[HSE06 hybrid DFT] Ca2Rh (No. 140), (101) face, 4.6 Å film (remark: doubtful: it includes the strain energy of another functional's geometry): surface energy = 0.67 J m-2
[r2SCAN meta-GGA] MgZrPtAg (F-43m), (110) surface, 7.0 Å film: surface energy = 1.32 J m-2
[HSE03] RuRh2Pt (No. 119), (100) face, 7.6 Å film (remark: doubtful: it includes the strain energy of another functional's geometry): surface energy = 2.76 J m-2
[r2SCAN meta-GGA] RhAg2Zn5 (No. 139), (100) face, 3.9 Å film: surface energy = 1.15 J m-2
[HSEsol] LaRhSb2 (No. 129), (101) face, 12.0 Å film (remark: doubtful: it includes the strain energy of another functional's geometry): surface energy = 0.79 J m-2
[r2SCAN+D3(BJ)-ATM+SOC] BaYPt2P2 (No. 164), (11-20) face, 8.2 Å film: surface energy = 1.34 J m-2
[DFT (PBEsol)] PbCdOCl2 (No. 14), (001) face, 8.9 Å film: surface energy = 0.49 J m-2
[WC] CaGa2Al2 (No. 129), (100) face, 4.3 Å film (remark: doubtful: it includes the strain energy of another functional's geometry): surface energy = 0.89 J m-2
[PET-OMat-S (machine-learned potential)] In3B2PAs4 (Imm2), (100) surface, 5.7 Å film: surface energy = 0.42 J m-2
[DFT (PBEsol)] GaAl2As3 (P3m1), (11-20) surface, 4.0 Å film: surface energy = 0.64 J m-2
[r2SCAN meta-GGA] TiNi5Cu2 (No. 139), (100) face, 3.6 Å film: surface energy = 2.34 J m-2
[r2SCAN+SOC] SrAg2Al2 (No. 139), (100) face, 4.3 Å film (remark: doubtful: it includes the strain energy of another functional's geometry): surface energy = 0.95 J m-2